DFT results

amorphous InGaZnO4 of low density (5.53 g/cm³), H atom (neighbours Zn at 1.63 Å (which has 3 O), Zn at 1.74 Å (3 O), In at 2.30 Å (4 O); nearest O at 2.49 and 2.76 Å) at interstitial H (charge -1; as H on metal; nearest metals Zn at 1.6 Å, Zn at 1.7 Å, In at 2.3 Å, Ga at 3.3 Å and Zn at 3.5 Å) | DFT (r2SCAN) (remark: such values missed their lab check, which had only other elements; a learned potential made the glass; usually not the lowest form at this charge) | ²H quadrupole coupling constant C_Q: 0.069 MHz | EFG asymmetry parameter η: 0.46